First-principles data

Formula, Space group, Functional, Magnetic moment [Bohr magnetons per atom], expt.
CoNi6Sb, P4/mmm, r2SCAN meta-GGA, 0.00, -
ZrFePt2, "I4/mmm, tetragonal", r2SCAN meta-GGA, 0.69, -
Cs3Zn2CoF9, "R-3m, rhombohedral", r2SCAN+U, 0.20, -
TlGeVTe3, "P2_1/m, monoclinic", r2SCAN+rVV10, 0.33, -
BaTi4O6, "Pmm2, orthorhombic", r2SCAN+U, 0.00, -
MnB4 (manganese tetraboride), "Pnnm, orthorhombic", r2SCAN meta-GGA, 0.00, -
CeFe2F8, "Cm, monoclinic", r2SCAN+U, 0.00, -
CuP2O6 (cupric metaphosphate), "C2/c, monoclinic", r2SCAN+U, 0.00, -
Ba2As, "Cmc2_1, orthorhombic", r2SCAN+rVV10, 0.00, -
Sc2Co3Ir, P63/mmc, r2SCAN meta-GGA, 0.00, -
KV3F9, "Amm2, orthorhombic", r2SCAN+U, 0.54, -
La2ZnCoO6, "R-3, rhombohedral", r2SCAN+U, 0.00, -
KCaFeBr5, "C2/c, monoclinic", r2SCAN+U+rVV10, 0.00, -
Hf2Mn4Ga3C3, "C2/c, monoclinic", r2SCAN meta-GGA, 0.00, -
SrTaF6, "R-3m, rhombohedral", r2SCAN meta-GGA, 0.00, -
Ag4Mn3O8, "R32, rhombohedral", r2SCAN+U, 0.60, -
Ba3NiTa2O9 (barium nickel tantalate), "P-3m1, trigonal", r2SCAN+U, 0.00, -
YbRuIrGe2, I-4m2, r2SCAN meta-GGA, 0.04, -
Ti2Co3Al, "Cmmm, orthorhombic", r2SCAN meta-GGA, 0.33, -
Hf2TiInB, "P4/mmm, tetragonal", r2SCAN meta-GGA, 0.00, -
La11Mn3C18, "R-3, rhombohedral", r2SCAN meta-GGA, 0.00, -
SrAmVO4, I4mm, r2SCAN+U, 1.14, -
LaY2Co, Cmcm, r2SCAN meta-GGA, 0.00, -
VPt3, "Pmmn, orthorhombic", r2SCAN meta-GGA, 0.00, "VPt3 (Cu3Au type, Pm-3m): saturation moment per atom 0.0253 μB (atomically ordered)"